First-principles data

amorphous In-Zn oxide (In:Zn = 1:2), Zn atom (bonded to 4 O; 3.73 Å from the defect) at interstitial H (charge -1; as H on metal; nearest metals Zn at 1.7 Å, Zn at 1.7 Å, Zn at 2.6 Å, Zn at 2.7 Å and Zn at 2.9 Å) | r2SCAN (remark: such values missed their lab check; a learned potential made the glass; usually not the lowest form at this charge; includes a lasting rearrangement of the glass) | ⁶⁷Zn quadrupolar coupling constant C_Q: -13.3 MHz | asymmetry parameter of the nuclear quadrupole interaction: 0.86